DFT results

Mo1 Rh1 Ti3 (space group Cmcm, No. 63), (001) surface plane, 4.4 Å thick; HSE12s (remark: doubtful: it includes the strain energy of another functional's geometry); surface energy γ: 2.27 J/m^2